Relaxed structures from a DFT study of SiH3SiH2SiH2 adsorbed on Co/Si-terminated CoSi2(110)

They can include metastable forms and reference structures, such as a clean host or a free molecule. Learned potentials proposed many of the starting structures, and made any amorphous part.

A slab (Co30H7Si63), relaxed in rev-vdW-DF2 with the first 54 atoms held:
100
Lattice="11.3475 0 0 -3.7825 10.6985 0 0 0 25" pbc="T T F"
Co 0 0 6
Si 6.935 0.446 6
Si 9.456 1.337 6
Co 5.043 1.783 6
Si 0.63 2.229 6
Si 3.152 3.12 6
Co -1.261 3.566 6
Si 5.674 4.012 6
Si 8.195 4.904 6
Co 3.783 5.349 6
Si -0.63 5.795 6
Si 1.891 6.687 6
Co -2.522 7.132 6
Si 4.413 7.578 6
Si 6.935 8.47 6
Co 2.522 8.915 6
Si -1.891 9.361 6
Si 0.63 10.253 6
Si 1.261 0.446 7.891
Co 8.195 0.892 7.891
Si 3.783 1.337 7.891
Si 6.304 2.229 7.891
Co 1.891 2.675 7.891
Si 8.826 3.12 7.891
Si 0 4.012 7.891
Co 6.935 4.458 7.891
Si 2.522 4.904 7.891
Si 5.043 5.795 7.891
Co 0.63 6.241 7.891
Si 7.565 6.687 7.891
Si -1.261 7.578 7.891
Co 5.674 8.024 7.891
Si 1.261 8.47 7.891
Si 3.782 9.361 7.891
Co -0.63 9.807 7.891
Si 6.304 10.253 7.891
Co 0 0 9.783
Si 6.935 0.446 9.783
Si 9.456 1.337 9.783
Co 5.043 1.783 9.783
Si 0.63 2.229 9.783
Si 3.152 3.12 9.783
Co -1.261 3.566 9.783
Si 5.674 4.012 9.783
Si 8.195 4.904 9.783
Co 3.783 5.349 9.783
Si -0.63 5.795 9.783
Si 1.891 6.687 9.783
Co -2.522 7.132 9.783
Si 4.413 7.578 9.783
Si 6.935 8.47 9.783
Co 2.522 8.915 9.783
Si -1.891 9.361 9.783
Si 0.63 10.253 9.783
Co 8.231 0.874 11.634
Co 1.883 2.637 11.63
Co 5.656 8.011 11.583
Co -0.607 9.815 11.576
Si 1.239 0.411 11.729
Si 3.813 1.341 11.709
Si 6.332 2.226 11.682
Si 8.848 3.095 11.68
Si 0.006 4.008 11.676
Co 6.965 4.492 11.709
Si 2.484 4.894 11.681
Si 5.006 5.797 11.704
Co 0.576 6.254 11.651
Si 1.276 8.475 11.703
Si 3.767 9.351 11.711
Si 6.345 10.245 11.729
Si 7.592 6.723 11.752
Si -1.32 7.595 11.755
Co -1.218 3.554 13.52
Si 5.607 4.007 13.473
Si 6.62 8.425 13.549
Si -1.603 9.479 13.537
Si 7.013 0.478 13.568
Si 9.495 1.289 13.588
Co 5.079 1.787 13.562
Si 0.652 2.162 13.568
Si 3.1 3.082 13.57
Si 8.232 4.887 13.595
Co 3.71 5.332 13.554
Si -0.687 5.877 13.607
Si 1.806 6.682 13.57
Si 4.39 7.565 13.582
Co 2.518 8.92 13.568
Si 0.641 10.255 13.585
Co -3.689 10.475 13.731
Co 8.685 7.476 13.788
H -3.608 10.625 15.311
Si 7.89 6.179 15.511
Si -3.09 9.003 15.607
H 6.49 6.245 16.026
H 7.086 8.695 16.506
H 8.807 5.796 16.633
H -0.124 8.526 16.73
H 2.986 0.173 16.838
Si -1.249 9.46 17.029
H -1.683 9.273 18.449

A slab (Co30H7Si63), relaxed in rev-vdW-DF2 with the first 54 atoms held:
100
Lattice="11.3475 0 0 -3.7825 10.6985 0 0 0 25" pbc="T T F"
Co 0 0 6
Si 6.935 0.446 6
Si 9.456 1.337 6
Co 5.043 1.783 6
Si 0.63 2.229 6
Si 3.152 3.12 6
Co -1.261 3.566 6
Si 5.674 4.012 6
Si 8.195 4.904 6
Co 3.783 5.349 6
Si -0.63 5.795 6
Si 1.891 6.687 6
Co -2.522 7.132 6
Si 4.413 7.578 6
Si 6.935 8.47 6
Co 2.522 8.915 6
Si -1.891 9.361 6
Si 0.63 10.253 6
Si 1.261 0.446 7.891
Co 8.195 0.892 7.891
Si 3.783 1.337 7.891
Si 6.304 2.229 7.891
Co 1.891 2.675 7.891
Si 8.826 3.12 7.891
Si 0 4.012 7.891
Co 6.935 4.458 7.891
Si 2.522 4.904 7.891
Si 5.043 5.795 7.891
Co 0.63 6.241 7.891
Si 7.565 6.687 7.891
Si -1.261 7.578 7.891
Co 5.674 8.024 7.891
Si 1.261 8.47 7.891
Si 3.782 9.361 7.891
Co -0.63 9.807 7.891
Si 6.304 10.253 7.891
Co 0 0 9.783
Si 6.935 0.446 9.783
Si 9.456 1.337 9.783
Co 5.043 1.783 9.783
Si 0.63 2.229 9.783
Si 3.152 3.12 9.783
Co -1.261 3.566 9.783
Si 5.674 4.012 9.783
Si 8.195 4.904 9.783
Co 3.783 5.349 9.783
Si -0.63 5.795 9.783
Si 1.891 6.687 9.783
Co -2.522 7.132 9.783
Si 4.413 7.578 9.783
Si 6.935 8.47 9.783
Co 2.522 8.915 9.783
Si -1.891 9.361 9.783
Si 0.63 10.253 9.783
Co 8.209 0.864 11.628
Co 6.922 4.437 11.631
Co 5.667 8.07 11.632
Co -0.641 9.807 11.632
Si 1.24 0.44 11.703
Si 3.796 1.37 11.678
Si 6.291 2.198 11.722
Co 1.901 2.661 11.658
Si 8.835 3.101 11.696
Si -0.008 4.006 11.681
Si 2.551 4.894 11.684
Si 5.039 5.82 11.681
Co 0.647 6.246 11.687
Si 7.549 6.687 11.682
Si -1.283 7.561 11.674
Si 1.292 8.467 11.692
Si 3.734 9.347 11.767
Si 6.367 10.283 11.779
Si 0.626 10.23 13.384
Si 0.656 2.294 13.538
Si 5.691 4 13.543
Co 3.81 5.357 13.549
Si -0.694 5.765 13.499
Si 1.957 6.689 13.509
Co 8.794 7.128 13.547
Si -1.858 9.312 13.506
Si 7.029 0.477 13.576
Si 9.401 1.306 13.615
Si 3.144 3.141 13.584
Co 10.081 3.54 13.559
Si 8.156 4.881 13.553
Si 4.472 7.609 13.598
Si 6.883 8.452 13.587
Co 5.035 1.737 13.688
Co 0.087 0.03 13.759
Co 2.5 8.927 13.759
H 5.592 1.776 15.109
H 7.234 10.629 15.231
H 2.507 9.126 15.452
Si 3.841 0.986 15.564
Si 0.902 9.411 15.557
Si 1.441 0.423 15.659
H 0.193 8.237 16.155
H 0.932 1.546 16.523
H -2.264 9.925 16.576
H 4.027 1.766 16.841

A slab (Co30H7Si63), relaxed in rev-vdW-DF2 with the first 54 atoms held:
100
Lattice="11.3475 0 0 -3.7825 10.6985 0 0 0 25" pbc="T T F"
Co 0 0 6
Si 6.935 0.446 6
Si 9.456 1.337 6
Co 5.043 1.783 6
Si 0.63 2.229 6
Si 3.152 3.12 6
Co -1.261 3.566 6
Si 5.674 4.012 6
Si 8.195 4.904 6
Co 3.783 5.349 6
Si -0.63 5.795 6
Si 1.891 6.687 6
Co -2.522 7.132 6
Si 4.413 7.578 6
Si 6.935 8.47 6
Co 2.522 8.915 6
Si -1.891 9.361 6
Si 0.63 10.253 6
Si 1.261 0.446 7.891
Co 8.195 0.892 7.891
Si 3.783 1.337 7.891
Si 6.304 2.229 7.891
Co 1.891 2.675 7.891
Si 8.826 3.12 7.891
Si 0 4.012 7.891
Co 6.935 4.458 7.891
Si 2.522 4.904 7.891
Si 5.043 5.795 7.891
Co 0.63 6.241 7.891
Si 7.565 6.687 7.891
Si -1.261 7.578 7.891
Co 5.674 8.024 7.891
Si 1.261 8.47 7.891
Si 3.782 9.361 7.891
Co -0.63 9.807 7.891
Si 6.304 10.253 7.891
Co 0 0 9.783
Si 6.935 0.446 9.783
Si 9.456 1.337 9.783
Co 5.043 1.783 9.783
Si 0.63 2.229 9.783
Si 3.152 3.12 9.783
Co -1.261 3.566 9.783
Si 5.674 4.012 9.783
Si 8.195 4.904 9.783
Co 3.783 5.349 9.783
Si -0.63 5.795 9.783
Si 1.891 6.687 9.783
Co -2.522 7.132 9.783
Si 4.413 7.578 9.783
Si 6.935 8.47 9.783
Co 2.522 8.915 9.783
Si -1.891 9.361 9.783
Si 0.63 10.253 9.783
Co 8.172 0.876 11.621
Co 1.917 2.695 11.64
Co 0.598 6.253 11.627
Co 5.7 8.009 11.616
Si 1.25 0.482 11.661
Si 3.798 1.35 11.692
Si 6.296 2.233 11.687
Si 8.833 3.094 11.663
Si 0.001 4.012 11.671
Co 6.937 4.466 11.671
Si 2.519 4.936 11.701
Si 5.024 5.805 11.701
Si 7.604 6.691 11.741
Si -1.298 7.567 11.733
Si 1.285 8.454 11.698
Si 3.79 9.336 11.703
Co -0.634 9.801 11.731
Si 6.296 10.249 11.664
Co 11.308 0.025 13.511
Si 9.418 1.339 13.523
Si 0.642 2.224 13.519
Si 3.158 3.137 13.538
Co -1.237 3.548 13.519
Si 5.648 4.046 13.516
Si -1.974 9.395 13.515
Si 0.757 10.284 13.455
Si 6.981 0.455 13.564
Co 5.063 1.806 13.571
Si 8.194 4.816 13.551
Co 3.754 5.401 13.581
Si -0.619 5.776 13.551
Si 1.801 6.657 13.557
Si 4.52 7.615 13.575
Si 6.867 8.505 13.578
Co 2.561 8.871 13.58
Co 8.812 7.163 13.742
H -1.158 9.572 15.03
Si 7.835 6.017 15.504
Si -1.758 8.082 15.646
H 6.497 6.379 16.059
H -2.726 8.811 16.543
H 8.682 5.463 16.618
H 1.313 8.345 16.556
H 0.464 6.075 16.834
Si 0.133 7.524 16.958
H -0.226 7.833 18.376

A slab (Co30H7Si63), relaxed in rev-vdW-DF2 with the first 54 atoms held:
100
Lattice="11.3475 0 0 -3.7825 10.6985 0 0 0 25" pbc="T T F"
Co 0 0 6
Si 6.935 0.446 6
Si 9.456 1.337 6
Co 5.043 1.783 6
Si 0.63 2.229 6
Si 3.152 3.12 6
Co -1.261 3.566 6
Si 5.674 4.012 6
Si 8.195 4.904 6
Co 3.783 5.349 6
Si -0.63 5.795 6
Si 1.891 6.687 6
Co -2.522 7.132 6
Si 4.413 7.578 6
Si 6.935 8.47 6
Co 2.522 8.915 6
Si -1.891 9.361 6
Si 0.63 10.253 6
Si 1.261 0.446 7.891
Co 8.195 0.892 7.891
Si 3.783 1.337 7.891
Si 6.304 2.229 7.891
Co 1.891 2.675 7.891
Si 8.826 3.12 7.891
Si 0 4.012 7.891
Co 6.935 4.458 7.891
Si 2.522 4.904 7.891
Si 5.043 5.795 7.891
Co 0.63 6.241 7.891
Si 7.565 6.687 7.891
Si -1.261 7.578 7.891
Co 5.674 8.024 7.891
Si 1.261 8.47 7.891
Si 3.782 9.361 7.891
Co -0.63 9.807 7.891
Si 6.304 10.253 7.891
Co 0 0 9.783
Si 6.935 0.446 9.783
Si 9.456 1.337 9.783
Co 5.043 1.783 9.783
Si 0.63 2.229 9.783
Si 3.152 3.12 9.783
Co -1.261 3.566 9.783
Si 5.674 4.012 9.783
Si 8.195 4.904 9.783
Co 3.783 5.349 9.783
Si -0.63 5.795 9.783
Si 1.891 6.687 9.783
Co -2.522 7.132 9.783
Si 4.413 7.578 9.783
Si 6.935 8.47 9.783
Co 2.522 8.915 9.783
Si -1.891 9.361 9.783
Si 0.63 10.253 9.783
Co 1.879 2.681 11.636
Co 0.618 6.26 11.648
Co 5.67 8.021 11.634
Co -0.628 9.797 11.616
Si 1.261 0.423 11.656
Co 8.202 0.9 11.672
Si 3.779 1.331 11.693
Si 6.294 2.215 11.689
Si 8.863 3.11 11.704
Si -0.003 3.996 11.676
Co 6.954 4.464 11.718
Si 2.52 4.911 11.691
Si 5.026 5.804 11.696
Si 7.583 6.727 11.706
Si -1.3 7.582 11.722
Si 1.278 8.487 11.701
Si 3.773 9.357 11.7
Si 6.316 10.252 11.679
Si 8.329 4.93 13.423
Co 0.008 0.002 13.533
Si 6.921 0.445 13.525
Si 9.5 1.34 13.54
Si 0.701 2.175 13.545
Si 5.57 3.969 13.469
Si -0.538 5.842 13.535
Si 1.88 6.693 13.533
Si 6.902 8.491 13.543
Co 5.03 1.755 13.562
Si 3.104 3.09 13.566
Co 3.761 5.352 13.567
Si 4.435 7.593 13.559
Co 2.519 8.92 13.582
Si -1.857 9.427 13.554
Si 0.557 10.207 13.574
Co -1.223 3.596 13.683
Co 8.798 7.167 13.697
H 0.082 3.358 14.581
H 8.527 7.278 15.285
Si -1.348 6.533 15.618
Si 9.642 4.217 15.922
H 6.486 4.547 16.28
H -0.673 7.502 16.539
H 7.224 2.304 16.81
H -0.661 3.672 16.863
Si 7.57 3.754 16.947
H 7.601 4.12 18.398
